a-SiO2 (4.1 Si-CH3/nm²), N atom (in a molecule with no bond to the surface; bonded to H and 2 C; donating an H bond to O) of intact adsorbed imidazole, coverage 0.69 per nm² | r2SCAN ΔSCF on r2SCAN+rVV10 geometries (remark: not checked against measurements; one small patch, and a learned potential made the glass) | core-level N 1s binding-energy shift (relative to N bonded to H and 2 C in gaseous imidazole): -1.63 eV | initial-state part of the N 1s shift (relative to N bonded to H and 2 C in gaseous imidazole): -0.57 eV | final-state (screening) part of the N 1s shift (relative to N bonded to H and 2 C in gaseous imidazole): -1.06 eV
the gas-phase ion-pair formation e⁻ + TiMeF3 → TiF3⁻ + CH3⁺ + e⁻ | r2SCAN-D4//ωB97X-D3(BJ) (remark: not checked against measurements) | thermochemical threshold energy at 0 K: 11.82 eV
clean (0001) facet of Ru, reaction [C4H10O3P]H* + MoO2Cl2 → [C4H10O3P]MoOCl2(OH)* at a full inhibitor layer of butylphosphonic acid (bound by BuPO3H2 → PC4H10O3* + ½ H2; 5.7 per nm²), 1.57 nm² cell | r2SCAN+rVV10 (remark: an inhibitor lifts off the surface, over an unknown barrier; an unconfirmed saddle; its electronic state is in doubt; the reference layer relaxed to a lower form) | reacting H-O distance at the transition state (shorter of two): 1.17 Å | reacting H-O distance at the transition state (longer of two): 1.24 Å | reacting Mo-O distance at the transition state: 2.16 Å
decomposition of CH2NC* to CHNC* and H* on the Sc/Si-terminated (010) surface of ScSi indexed with c < a < b | harmonic transition-state theory on RPBE//rev-vdW-DF2 (remark: the program warned about an electronic state) | log10 of the backward rate constant in s⁻¹ (300 °C, per site at unit coverages): 5.1
decomposition of adsorbed SiH3Cl to adsorbed SiH2Cl and adsorbed H on the silicon-terminated (10-11) face of hexagonal MoSi2 | harmonic transition-state theory on r2SCAN+rVV10//rev-vdW-DF2 (remark: the same calculation in rev-vdW-DF2 missed its lab check on barriers; a pose with a barely broken bond is lower; the saddle is mainly another motion than the bond's breaking; further bonds break past the saddle) | log10 of the backward rate constant in s⁻¹ (300 °C, per site at unit coverages): 2.0
otherwise H-covered Si(110), reaction SiHCl3(g) → SiHCl2* + Cl* (dissociative adsorption) at two bonded surface atoms (bare Si and bare Si), 1.25 nm² cell | transition-state theory on rev-vdW-DF2//r2SCAN+rVV10 (remark: r2SCAN+rVV10 missed its lab check on barriers) | log10 of the rate of crossing the barrier in s⁻¹ (from the gas at 1 Torr, per free site, 400 °C): 1.6 | log10 of the rate of crossing the barrier in s⁻¹ (from the gas at 1 Torr, per free site, 600 °C): 1.5 | log10 of the rate of crossing the barrier in s⁻¹ (from the gas at 1 Torr, per free site, 800 °C): 1.5 | log10 of the rate of crossing the barrier in s⁻¹ (from the gas at 1 Torr, per free site, 1000 °C): 1.5 | log10 of the rate constant of crossing the barrier in s⁻¹ (from the adsorbed state, 400 °C): 10.2 | log10 of the rate constant of crossing the barrier in s⁻¹ (from the adsorbed state, 600 °C): 10.6
phosphorus–thallium neutral-atom pair in isolation, lowest electronic state found | scalar-relativistic r2SCAN | energy of the next electron configuration found above the lowest (0.6 Å apart): 0.01 eV | energy of the next electron configuration found above the lowest (0.7 Å apart): 0.31 eV | energy of the next electron configuration found above the lowest (1.8 Å apart): 0.57 eV | energy of the next electron configuration found above the lowest (2 Å apart): 0.17 eV | energy of the next electron configuration found above the lowest (2.2 Å apart): 0.59 eV | energy of the next electron configuration found above the lowest (2.4 Å apart): 0.10 eV
I⁻ formation from gaseous ScCl2I by electron-induced ion-pair dissociation, leaving ScCl2⁺ | PBE0-D3(BJ)//ωB97X-D3(BJ) (remark: not checked against measurements) | thermochemical threshold energy at 0 K: 7.81 eV
N segregant at the Ta-terminated Ir(111)/WC-type TaN(0001) coincidence interface, one solute atom per 1.02 nm², matched at 16:13 surface cells, rotated by 13.9°, TaN strained by 2.7% and 2.7% | RPBE (remark: the same calculation in r2SCAN missed its lab check; an idealized interface, with no sites tried inside the TaN; the conductor would break within itself first) | Rice-Wang change in the work of separation per solute atom (negative if embrittling) (solute on the TaN fracture surface): -2.79 eV
gas-phase reaction AlMe2(nPr) → AlHMe2 + propene | transition-state theory on ωB97M-V//PBE0-D3(BJ) (remark: not checked against measurements) | log10 of the high-pressure rate constant in s⁻¹ (200 °C): -0.9 | log10 of the high-pressure rate constant in s⁻¹ (300 °C): 1.5 | log10 of the high-pressure rate constant in s⁻¹ (400 °C): 3.2
C2H2* → CHC* + H* on Si/Ti-terminated Ti5Si3(0001) | harmonic transition-state theory on optB88-vdW//rev-vdW-DF2 (remark: the same calculation in rev-vdW-DF2 missed its lab check on barriers; the program warned about an electronic state; its magnetic state may differ from rev-vdW-DF2's; the barrier may be too low, as DFT didn't follow the whole path) | log10 of the forward rate constant in s⁻¹ (200 °C): 2.5 | log10 of the forward rate constant in s⁻¹ (300 °C): 4.4 | log10 of the forward rate constant in s⁻¹ (400 °C): 5.7 | log10 of the backward rate constant in s⁻¹ (300 °C, per site at unit coverages): -1.7
beta-silicon carbide, Ba at the C position (BaC) | DFT (r2SCAN) (remark: the spin is unsure) | local moment on the Ba atom (charge +1, in its PAW sphere): 0.01 μB
AlMe2Cl adsorbed on a free monolayer of h-BN, coverage 0.74 per nm², intact | RPBE-D3//r2SCAN+rVV10 (remark: not checked against measurements; counts from the monomer, though the vapour can be largely dimers) | adsorption energy (negative if bound): -0.49 eV
w-aluminum nitride, N monovacancy paired with B at the Al position (VN–BAl), in its lowest form at each charge | hybrid DFT (HSE06) (remark: not checked against measurements) | change in formation energy at a hydrostatic volume change of -1.5% (charge +1, Fermi level at the valence band top): -175 meV | change in formation energy at a hydrostatic volume change of +1.5% (charge +1, Fermi level at the valence band top): 161 meV | change in formation energy at -2% biaxial strain in the (001) plane (charge +1, Fermi level at the valence band top): -460 meV | change in formation energy at +2% biaxial strain in the (001) plane (charge +1, Fermi level at the valence band top): 370 meV | change in formation energy at -1% strain under uniaxial stress along [100] in the most favourable orientation (charge +1, Fermi level at the valence band top): -163 meV | change in formation energy at +1% strain under uniaxial stress along [100] in the most favourable orientation (charge +1, Fermi level at the valence band top): 32 meV
TiCl4 on the rutile SnO2 (110) surface, bare, coverage 0.78 per nm², reacted: split into TiCl3 (on O and Sn) and Cl (on Sn), 1 Ti-Cl bond opened | RPBE-D3//r2SCAN+rVV10 (remark: not checked against measurements; depends on the slab's thickness; other products may be lower) | reactive adsorption energy from the gas (negative if exothermic): -2.79 eV
rhombohedral mercury (Hg) (R-3m, #166), r2SCAN structure | LAK (remark: the lattice has imaginary phonons at 295 K in one or more functionals) | ballistic conductance per area (across the (0001) plane): 0.625 ×10¹⁵ S/m² | ballistic conductance per area (across the (10-10) plane): 0.501 ×10¹⁵ S/m² | ballistic conductance per area (across the (11-20) plane): 0.489 ×10¹⁵ S/m² | ballistic conductance per area (across the (10-11) plane): 0.531 ×10¹⁵ S/m²
SiH2F adsorbed on Si-terminated MnP-type RhSi(011) (axes b < a < c) | rev-vdW-DF2 (remark: some starts fell apart, so it may be short-lived) | shortest bond from adsorbate Si to surface Rh: 2.35 Å | shortest bond from adsorbate H to surface Rh: 1.77 Å | F-Si bond length within the adsorbate: 1.62 Å | longest Si-H bond length within the adsorbate: 1.67 Å
amorphous Si2N2O, one H2O molecule, at one cell's lowest site, centred 2.35 Å from the nearest atom of the undisturbed glass, closest contact H to O 1.79 Å | rev-vdW-DF2 on r2SCAN+rVV10 geometries (remark: not checked against measurements; a learned potential made the glass; for the intact gas, which may also react with the glass) | solution energy (from the free gas, negative if bound): -0.38 eV
gaseous CF3CH2CHF2, name: 1,1,1,3,3-pentafluoropropane | CCSD(T)//ωB97X-D3(BJ) | vertical ionization energy: 13.29 eV
AlMe2Cl adsorbed on bare monoclinic ZrO2(001), coverage 0.93 per nm², intact | RPBE-D3//r2SCAN+rVV10 (remark: not checked against measurements; the surface is metastable, as it has a lower form; at best metastable, as a reacted form is lower in r2SCAN+rVV10; a bond of the surface opens) | adsorption energy (against half a free [AlMe2Cl]2 molecule): -1.94 eV
deprotonation of C3H8NO3⁺ to C3H7NO3 and H⁺ in aqueous solution, ligand, in any protonation state: L-serinate | r2SCAN-D4/SMD//B3LYP-D4 with no outer waters and a literature proton hydration energy (remark: the same calculation in ωB97M-V/SMD missed its lab check; the method's mean absolute error on like measurements is 3.4 log units) | pKa at 25 °C: 1.1
β-Si3N4(0001) with 6.0 OH and 6.0 NH per nm², tricarbonyl(trimethylenemethane)ruthenium adsorbed, 1.50 nm² cell | r2SCAN+rVV10 (remark: not checked against measurements; the slab has a lower form) | molecular adsorption energy (negative if bound): -0.66 eV
HCN/HfN(100) with mixed Hf/N termination | rev-vdW-DF2 (remark: this method missed its lab check on binding energies; the program warned about an electronic state) | harmonic free energy of adsorption at 10 Pa (200 °C): -0.60 eV | harmonic free energy of adsorption at 10 Pa (300 °C): -0.35 eV | harmonic free energy of adsorption at 10 Pa (400 °C): -0.10 eV
ionizing collision of an electron with a free SO(OH)2 molecule producing S(OH)2 + O⁺ + 2e, parent molecule: sulfurous acid | ωB97M-V//ωB97X-D3(BJ) (remark: not checked against measurements) | thermochemical threshold energy at 0 K: 18.71 eV
the gas-phase oxidative addition Ni(CO)3 + H2 → NiH2(CO)3 | ωB97X-D3(BJ) (remark: a species has a lower, rearranged form; the path may end in a higher isomer of the product) | H-H distance (broken bond, in the product): 2.97 Å | H-H Mayer bond order (broken bond, in the product): 0.13 | Ni-H distance (new bond in the product): 1.49 Å | Ni-H Mayer bond order (new bond in the product): 0.68 | Hirshfeld charge on the Ni in the product: -0.05 e
reaction Mo(N(CH3)2)2(NH2)* + H* → Mo(N(CH3)2)(NH2)* + HN(CH3)2* on Mo/N-terminated β-Mo2N(001) | harmonic transition-state theory on r2SCAN+rVV10//rev-vdW-DF2 (remark: the same calculation in rev-vdW-DF2 missed its lab check on barriers; the saddle is only one stage's, and another may be higher; DFT didn't follow the whole path) | log10 of the forward rate constant in s⁻¹ (200 °C, per site at unit coverages): -5.0 | log10 of the forward rate constant in s⁻¹ (300 °C, per site at unit coverages): -1.8 | log10 of the forward rate constant in s⁻¹ (400 °C, per site at unit coverages): 0.4 | log10 of the backward rate constant in s⁻¹ (300 °C, per site at unit coverages): -0.1
rutile (titanium dioxide), Ir at the Ti position (IrTi) | r2SCAN with HSE06 band edges (remark: spin-orbit coupling matters here, and is left out; less sure for a partly filled d or f shell; the host's gap is unsure) | transition level above valence band (+3/+2): 0.57 eV | transition level below conduction band (+3/+2): 2.81 eV | transition level above valence band (+2/+1): 1.03 eV | transition level below conduction band (+2/+1): 2.34 eV | transition level above valence band (+1/0): 1.54 eV | transition level below conduction band (+1/0): 1.84 eV
Σ83 (735)[11-2] symmetric tilt grain boundary in bcc W | DFT (r2SCAN) (remark: not checked against measurements) | work of separation to the crystal's plain, relaxed faces: 5.02 J/m² | work of cleaving the perfect crystal on the boundary's planes: 7.75 J/m²
second transition state in the aqueous cleavage of the Si-O bond of Si(OSiH3)F2-OSiH3 (a cluster model of SiO2) by acid hydrolysis with H3O⁺, 3 further explicit waters, etchant at 1 mol/L, associative path; at this point: H transfer | ωB97M-V/SMD//B3LYP-D4 | Si-O Wiberg bond order (bond to the leaving group): 0.49 | intrinsic atomic orbital charge on the central Si: 2.00 e | intrinsic atomic orbital charge on the leaving O: -0.91 e
manganese-doped HfO2 in the polar Pca2_1 phase, Mn on 6.25% of cation sites with compensating V_O on 3.12% of O sites, stress-free, one quasi-random Hf30Mn2O62 cell, uniform polarization reversal through the tetragonal structure | HSE06 on r2SCAN+rVV10 geometries (remark: not checked against measurements) | switching barrier: 54.0 meV per formula unit
bare Mo(110), surface Mo atom (bonded to 10 Mo, and to Ti of the adsorbate; level with the adsorbate-free surface's top heavy atom; one of 2 alike) beside the adsorbed product of the step TiCl2* → TiCl* + Cl* (earlier: TiCl4 dissociates at its bond to Cl, then the fragment gives Cl to the face), coverage 0.89 per nm² | r2SCAN ΔSCF on r2SCAN+rVV10 geometries (remark: its lab check passed, but had no case like this; the product may have lower forms) | core-level Mo 3d5/2 binding energy (from the Fermi level, calibrated to one measured line): 227.50 eV | core-level Mo 3d5/2 binding-energy shift (relative to the substrate's own line): -0.40 eV | initial-state part of the Mo 3d5/2 shift (relative to the substrate's own line): -0.40 eV | final-state (screening) part of the Mo 3d5/2 shift (relative to the substrate's own line): 0.00 eV
Al(N(CH3)2)3Br* → Al(N(CH3)2)2Br* + N(CH3)2* on the Al-terminated Al3Ti(110) surface | harmonic transition-state theory on RPBE//rev-vdW-DF2 | log10 of the forward rate constant in s⁻¹ (200 °C): 8.9 | log10 of the forward rate constant in s⁻¹ (300 °C): 9.7 | log10 of the forward rate constant in s⁻¹ (400 °C): 10.2 | log10 of the backward rate constant in s⁻¹ (300 °C, per site at unit coverages): -1.1